We ran r²SCAN+rVV10 on a neutral vacancy on the zinc sublattice (V$_{Zn}$) (site 3 of 3) in ScZn$_{3}$GaO$_{6}$ (scandium zinc gallium oxide) (R3m) (33-atom supercell, referenced to the pure elements) (remark: doubtful: it includes the strain energy of another functional's geometry) and found that its formation energy is 6.41 eV.

When the (100) face of Co$_{2}$Pd$_{2}$Ni$_{5}$ intermetallic (C2/m) (15.4 Å thick film) is calculated with EAM (force field), the surface energy is 2.13 J/m².

When the (010) surface of Rb2CaZn2S4 (C2/m) (4.0 Å film) is calculated with r²SCAN, the theoretical band gap is 3.10 eV.

We ran GGA-PBEsol on a neutral vacancy on the copper sublattice (V$_{Cu}$) (site 3 of 3) in TiCu$_{3}$O$_{4}$ (titanium copper oxide) (P2/m) (32-atom supercell, referenced to the pure elements) and found that its formation energy is 0.22 eV.

When the (010) surface of BaPt2GeBi (P21/m) (9.3 Å film) is calculated with PET-OMat-S (machine-learned potential), the surface energy is 0.53 J/m².

When the (001) face of AgAuTe (silver gold telluride) (C2/m) (11.1 Å thick film) is calculated with GGA-PBEsol, the work function is 4.95 eV.

We ran r²SCAN on the (001) face of MoCo$_{3}$ intermetallic (Pmmn) (8.8 Å thick film) (remark: doubtful) and found that its mean distance to the nearest neighbour is 2.446 Å, its distance between the film's outermost nuclei is 7.244 Å and its shortest distance between two atoms is 2.392 Å.

When the (110) face of LaYInGa intermetallic (F-43m) (7.9 Å thick film) is calculated with optB88-vdW (remark: doubtful: it includes the strain energy of another functional's geometry), the surface energy is 1.01 J/m².